Computed values

Crystal	Space group	Theory	Result
Mo2Ti2HfN5	R-3m	HSE06 hybrid DFT	DOS near EF (about ±0.2 eV) 0.386 states/eV per atom
TlScSe2O8	P-3m1	MS2	atomic volume 17.3 Å³/atom